| formula | space group | functional | remark | result |
|---|---|---|---|---|
| Sc₂MnCo₂Al | C2/m | PBEsol | - | avg. distance from Mn to its 12 NNs 2.685 Å; avg. distance from Co to its 12 NNs 2.682 Å |
| Pd4MnPt5Ni4 | Amm2 | PBEsol | - | avg. distance from Mn to its 12 NNs 2.718 Å |
| Mn3FeCo10 | Pm | PBEsol | - | avg. distance from Mn to its 12 NNs 2.434 Å; avg. distance from Fe to its 12 NNs 2.434 Å |
| Sc₃Mn₂CuPb₃ | Amm2 | PBEsol | - | avg. distance from Mn to its 12 NNs 3.022 Å |
| Fe2PdMn5Co | Cm | PBEsol | doubtful | avg. distance from Mn to its 12 NNs 2.496 Å; avg. distance from Co to its 12 NNs 2.480 Å |